Q: What does PBEsol give for CsH2PO3S (space group Cm)?
A: The lowest zone-center optical phonon frequency (negative if imaginary) is 70.71 1/cm.